{"formula": "TaNb6(100)", "sg": "I4/mmm", "case": "thickness t = 4.9 Å", "xc": "DFT (PBEsol)", "DOS within ~0.2 eV of E_F [states/eV per atom]": 0.890}
{"formula": "RuNi3Al4", "sg": "P4/mmm", "xc": "DFT (r2SCAN)", "DOS within ~0.2 eV of E_F [states/eV per atom]": 0.433}
{"formula": "FeAlGe(001)", "sg": "P4/nmm", "case": "thickness t = 16.4 Å", "xc": "DFT (PBEsol)", "DOS within ~0.2 eV of E_F [states/eV per atom]": 0.610}
{"formula": "PdCuZnAl", "sg": "P4mm", "xc": "DFT (LDA)", "DOS within ~0.2 eV of E_F [states/eV per atom]": 0.279, "average electron speed at the Fermi level [10⁵ m/s]": 10.50}
{"formula": "Pd4Au3Sn", "sg": "I4/mmm", "xc": "hybrid DFT (HSE06)", "DOS within ~0.2 eV of E_F [states/eV per atom]": 0.298}
{"formula": "CoNiZnGe(110)", "sg": "F-43m", "case": "thickness t = 4.0 Å", "xc": "hybrid DFT (HSE06)", "DOS within ~0.2 eV of E_F [states/eV per atom]": 0.333, "near-E_F spin polarization [%]": -4.03, "max. atomic spin moment m_s [μB]": 1.908}
{"formula": "Y5GeTe4(001)", "sg": "I4/m", "case": "thickness t = 12.0 Å", "xc": "hybrid DFT (HSE06)", "DOS within ~0.2 eV of E_F [states/eV per atom]": 0.415}
{"formula": "ScZr2In3", "sg": "Cmmm", "xc": "optB88-vdW", "DOS within ~0.2 eV of E_F [states/eV per atom]": 0.795}
{"formula": "HfAgCuIn", "sg": "F-43m", "case": "(110) surface, 9.2 Å film", "xc": "DFT (PBEsol)", "remark": "doubtful", "DOS within ~0.2 eV of E_F [states/eV per atom]": 0.513}
{"formula": "Sc3NiCu2(010)", "sg": "Cmmm", "case": "thickness t = 20.2 Å", "xc": "mBEEF", "DOS within ~0.2 eV of E_F [states/eV per atom]": 0.755}
{"formula": "ZrIn2Ga", "sg": "I4/mmm", "xc": "WC", "DOS within ~0.2 eV of E_F [states/eV per atom]": 0.303, "average electron speed at the Fermi level [10⁵ m/s]": 7.219}
{"formula": "Y4ScSb5(100)", "sg": "I4/m", "case": "thickness t = 19.1 Å", "xc": "DFT (r2SCAN)", "DOS within ~0.2 eV of E_F [states/eV per atom]": 0.085}
{"formula": "Ca2MgRh3", "case": "(10-10)-oriented film, roughly 10 angstroms thick, using the ordered phase's crystallographic axes", "xc": "vdW-DF3-opt1", "DOS within ~0.2 eV of E_F [states/eV per atom]": 0.808}
{"formula": "Pt3Pd2Zn4", "sg": "P-3m1", "xc": "OFR2", "DOS within ~0.2 eV of E_F [states/eV per atom]": 0.276}
{"formula": "TiNbMo2N4(11-20)", "sg": "P-6m2", "case": "thickness t = 4.3 Å", "xc": "BEEF-vdW", "DOS within ~0.2 eV of E_F [states/eV per atom]": 0.758}
{"formula": "Y5PdCu4(101)", "sg": "P4/mmm", "case": "thickness t = 10.1 Å", "xc": "hybrid DFT (HSE06)", "DOS within ~0.2 eV of E_F [states/eV per atom]": 0.524}